{"formula": "MgCd3Te2SSe", "sg": "Pm", "xc": "r²SCANh+SOC", "remark": "doubtful: it includes the strain energy of another functional's geometry", "MgCd3S3Se–MgCd3Te3Se mixing energy (Pm endmembers as reference) [meV atom⁻¹]": 3.316}